Calculated properties

At the r2SCAN+rVV10 level, hexagonal CsMgPO4·6H2O shows an energy above hull of 0.0 meV/atom, a cohesive energy of 4.07 eV/atom and a density of 2.48 g/cm³. Measurements on CsMgPO4(H2O)6 (phase not stated) find a density of 2.43 g/cm³ (298.55 K).
According to r2SCAN, In5 La2 Pd4 (space group Fmmm, #69) has an interband ε2 (3 eV) of 12 and an interband ε2 (5 eV) of 6.4.